## Ir(CH₂CHCH₂)₂(CH₂CHCH)* fragmentation step giving Ir(CH₂CHCH₂)₂* + CH₂CHCH* on an Ir(211) slab
rev-vdW-DF2 results
transition-state Ir–C bond length for the bond being broken: 2.62 angstrom
transition-state imaginary-mode wavenumber with immobile slab atoms, sign dropped: 202 cm^-1
total net Bader charge of the adsorbed species in the TS geometry: -0.44 e
zero-point energy correction to the forward activation energy: -0.02 eV

## reaction IrCp(CO)2* → IrCp(CO)* + CO* on Al/Ir-terminated IrAl(110)
rev-vdW-DF2 results
transition-state Ir–C bond length for the bond being broken: 3.10 angstrom
transition-state imaginary-mode wavenumber with immobile slab atoms, sign dropped: 28 cm^-1
total net Bader charge of the adsorbed species in the TS geometry: -0.74 e
zero-point energy correction to the forward activation energy: 0.00 eV